Calculated properties

| formula | symmetry | system | method | result | observed |
|---|---|---|---|---|---|
| Pb9TiO11 | No. 75 | biaxially strained by -1.5% in the (001) plane | PBE+D3(BJ) | a-axis length 8.943 Å; cell length c 4.888 Å; density ρ 8.872 g/cc; average nearest-neighbour interatomic distance 2.199 Å; smallest first-neighbour distance of lead 2.309 Å; longest Pb bond length in the first coordination shell 2.412 Å | - |
| HfZrTa2Se8 | No. 10 | biaxially strained by +4.5% in the (001) plane | r2SCAN+D3(BJ) | a-axis length 6.563 Å; lattice parameter b 3.767 Å; cell length c 12.18 Å; density ρ 6.967 g/cc; average nearest-neighbour interatomic distance 2.641 Å; smallest first-neighbour distance of zirconium 2.707 Å | - |
| Sc2GaAlO6 | P-6m2 | - | PBEsol | a-axis length 3.257 Å; cell length c 11.62 Å; density ρ 4.397 g/cc; average nearest-neighbour interatomic distance 1.939 Å; smallest first-neighbour distance of oxygen 1.856 Å; longest O bond length in the first coordination shell 2.129 Å | - |
| ordered Sn0.5Ge0.5 | No. 51 | - | PBE | a-axis length 4.374 Å; lattice parameter b 4.402 Å; cell length c 6.258 Å; density ρ 5.273 g/cc; average nearest-neighbour interatomic distance 2.636 Å; smallest first-neighbour distance of tin 2.692 Å | - |
| TiVMnFe | No. 99 | pressure: 5 GPa | PBEsol | a-axis length 2.861 Å; cell length c 5.747 Å; density ρ 7.398 g/cc; average nearest-neighbour interatomic distance 2.461 Å; smallest first-neighbour distance of iron 2.471 Å; longest Fe bond length in the first coordination shell 2.977 Å | - |
| ScHO2 | Cmc21 | at 4 GPa | r2SCAN+D3(BJ) | a-axis length 3.216 Å; lattice parameter b 12.39 Å; cell length c 4.021 Å; density ρ 3.232 g/cc; average nearest-neighbour interatomic distance 1.534 Å; smallest first-neighbour distance of scandium 2.061 Å | ScHO2 (orthorhombic, Cmcm) at ambient pressure: density 3020 kg/m³ |
| CsCl-type AgZn | - | - | PBE | a-axis length 3.184 Å; density ρ 8.914 g/cc; average nearest-neighbour interatomic distance 2.757 Å; shortest Ag–X distance (X any atom) 2.757 Å | a = 3.162 Å (CsCl type (B2)) |
| SrMgF4 | No. 36 | - | PBE | a-axis length 3.973 Å; lattice parameter b 14.74 Å; cell length c 5.697 Å; density ρ 3.741 g/cc; average nearest-neighbour interatomic distance 2.072 Å; smallest first-neighbour distance of strontium 2.484 Å | SrMgF4 (Cmcm): density 3.9 g/cm³ (X-ray density, X-ray powder diffraction) |
| ordered W0.25Mo0.75O3 | No. 6 | biaxially strained by +2% in the (001) plane | rev-vdW-DF2 | a-axis length 3.946 Å; lattice parameter b 3.796 Å; cell length c 13.76 Å; density ρ 5.346 g/cc; average nearest-neighbour interatomic distance 1.783 Å; smallest first-neighbour distance of molybdenum 1.682 Å | - |
| WCoPtNi | No. 47 | biaxially strained by -0.8% in the (001) plane | PBEsol | a-axis length 3.497 Å; lattice parameter b 3.688 Å; cell length c 3.894 Å; density ρ 16.42 g/cc; average nearest-neighbour interatomic distance 2.541 Å; smallest first-neighbour distance of tungsten 2.541 Å | - |
| BaNi2In9 | No. 191 | - | PBE | a-axis length 8.867 Å; cell length c 4.382 Å | - |
| RbLuAsI | No. 160 | pressure: 1 GPa | PBEsol | a-axis length 4.221 Å; cell length c 24.75 Å; density ρ 6.029 g/cc; average nearest-neighbour interatomic distance 2.992 Å; smallest first-neighbour distance of lutetium 2.711 Å; longest Lu bond length in the first coordination shell 2.711 Å | - |